Calculated properties

At the r2SCAN ΔSCF on HSE06 geometries level, a Si atom (bonded to 1 H at 1.48 Å and 3 O at 1.62 to 1.64 Å; bonded to the added H; 0.8 Å into the amorphous SiO2 from the interface) at an O vacancy with added H (charge +1; 0.1 Å into the amorphous SiO2 from the interface) in a stack of amorphous SiO2 on amorphous InGaZnO4 (model 2) (remark: atoms' shifts narrowly missed their lab check; one small model of the interface; includes a wider rearrangement of the stack; the frozen core made Si's shifts 12% too large in test molecules) shows a core-level Si 2p binding-energy shift (relative to the mean line inside the amorphous SiO2 without the defect) of -0.64 eV.
At the binary-encounter-Bethe (BEB) theory on G0W0 levels//ωB97X-D3(BJ) level, gaseous GaCl3(C2H4) (name: trichloro(ethylene)gallium) (remark: not checked against measurements) shows an electron energy at the peak of the ionization cross section of 72 eV.
According to HSE06, Cr on Ti's site in anatase TiO2 in I41/amd (net spin 1 μB at charge +3 and 2 μB at charge +2) (remark: the same atoms are lower as another defect; the spin is unsure) has a mass-weighted displacement ΔQ between the charge states (+3/+2) of 3.13 amu^½ Å and a largest displacement of an atom between the charge states (+3/+2) of 0.23 Å.
According to HSE06 on r2SCAN geometries, an Co atom inserted into amorphous As2Se3 (mean over cells' lowest sites) (remark: not checked against measurements; a learned potential made the glass; the guest binds to a flaw of the glass in some cells; this method may prefer other sites) has a transition level above valence band (+2/0) of 0.64 eV and a transition level above valence band (0/-1) of 1.16 eV.
At the PBEsol on r2SCAN geometries level, an extra cobalt atom in amorphous SiOₓ where x = 1.5 (charge +2, Fermi level at mid-gap, mean over cells' lowest sites) (remark: not checked against measurements; the glass is a bond-switching model; this method may prefer other sites) shows a solution energy (against bulk Co) of 5.28 eV and a solution energy (against a free Co atom) of -0.55 eV.
According to r2SCAN+rVV10, the reaction O-AlMe2* + H2O → O-AlMe(OH)* + CH4 (co-reactant's ligand exchange; following O-H* + AlMe3 → O-AlMe2* + CH4; the grafted Al is bonded to one O and one OH of the surface) on amorphous HfO2 with a surface OH concentration of 6.7 per nm² (1.19 nm² cell) (remark: this method missed its lab check on barriers; a higher saddle may lie on the way; one patch of a glass that a learned potential made; the barrier may be largely the molecule's release from another site) has an activation barrier (from the adsorbed state) of 0.91 eV, a transition-state energy (relative to the separated reactants) of 0.09 eV and an overall barrier (largest rise from any state to a later one, desorption included) of 0.91 eV.
According to G0W0 from r2SCAN + r2SCAN relaxation energies, As on Zn's site in Zn2SnO4 in P4122 (on the 4a site with 6 O neighbours at a mean 2.13 Å) (remark: an unsure finite-size correction; the host's gap may be too narrow; not converged with the cell's size; not checked against measurements) has a transition level above valence band (+3/+1) of 2.45 eV.
According to DD-PBE0 on HSE06 geometries, the gallium–hafnium complex (Ga_Zr–Hf_Zr) in baddeleyite (ZrO2) (charge 0, spin 1/2, about C1 symmetry) (remark: a lower, rearranged state exists) has a net spin on all the Ga atoms of -0.01 electrons, a net spin on all the Hf atoms of 0.00 electrons, a net spin on all the O atoms of 1.03 electrons and a net spin on all the Zr atoms of -0.03 electrons.
According to r2SCAN+rVV10, the etch step NF3(g) → F (on 1 C) + NF2 (near the surface, with no covalent bond to it) (NF3 breaking its N-F bond) on bare 2×1-reconstructed diamond(100) with symmetric dimers (1.01 nm² cell) (remark: its k-points omit Γ, so the gap may be too wide; r2SCAN+rVV10's magnetism here may be an artefact) has a highest occupied level of the slab (before the step, relative to vacuum) of -5.95 eV and a lowest unoccupied level of the slab (before the step, relative to vacuum) of -4.12 eV.
According to r2SCAN+rVV10, the band of the rock of CH3 bonded to C (mixed with the twist of CH2 bonded to C and Zn; the highest in wavenumber of 5 such; one mode per cell) at the reacting site after the step ZnEt2 → ZnEt* + Et* on clean Mo(110) (1.1 nm² cell) (remark: such values missed their lab check in r2SCAN+rVV10; the product may have lower forms) has a harmonic wavenumber of 1235 cm-1 and a harmonic wavenumber with D in place of H of 970 cm-1.
According to PBEsol, polar Pca2₁ HfO2 with cation-site fractions of 6.25% Sc and 3.12% Mo (stress-free, one quasi-random Hf29Sc2MoO64 cell) (remark: not checked against measurements) has a lattice constant a of 5.226 Å, a lattice constant b of 5.008 Å and a lattice constant c of 5.037 Å.
According to r2SCAN+rVV10//rev-vdW-DF2, the reaction Me-amd* → CH3NC(CH3)NCH2* + H* on Ni/Si-terminated NiSi(010) (axes b < a < c) (Me-amd: N,N'-dimethylacetamidinate) (remark: the same calculation in rev-vdW-DF2 missed its lab check; the barrier may be too low, as DFT didn't follow the whole path) has an activation barrier from the adsorbed reactant of 1.19 eV.
At the RPBE//r2SCAN+rVV10 level, the reaction F* + H* → HF(g) (recombinative desorption) at an adatom and the nearest rest atom (Si-F and Si-H) on otherwise clean Si(111)2×2 with adatoms (1.54 nm² cell) (remark: r2SCAN+rVV10 missed its lab check on barriers) shows an activation barrier of 2.64 eV, a reverse barrier (from the adsorbed products) of 0.37 eV and an overall barrier (largest rise from any state to a later one, desorption included) of 2.64 eV.
At the r2SCAN with HSE06 band edges level, interstitial sodium in cubic ordered Mg0.125Zn0.875Se in F-43m (an ordered alloy, in the growth that favours it most, with chemical potentials relative to the elements of -1.14 eV for Na) (remark: a lower state may be missing; not checked against measurements) shows a formation energy with Fermi level at valence band top (charge +1) of -0.48 eV and a formation energy with Fermi level in mid gap of 0.77 eV.
At the r2SCAN level, the arsenic–boron complex (As_N–B_Ga) in wurtzite GaN (charge +2, atom: As with 1 N at 2.10 Å, 1 B at 2.16 Å and 3 Ga at 2.30 to 2.49 Å, part of the defect) shows a Bader charge of As (ground state) of -0.34 e.
At the PBEsol on rescaled r2SCAN geometries level, P trapped at a vacancy of N in MoN in Pnma (P next to 6 Mo and 6 N, including the vacancy's formation, P taken from PH3 with release of H2, removed N referred to the pure element) (remark: not checked against measurements; the defect's cell may have distorted, which slightly raises its energy) shows a solution energy (without zero-point energy) of 2.55 eV and a solution energy (with zero-point energy from r2SCAN) of 2.40 eV.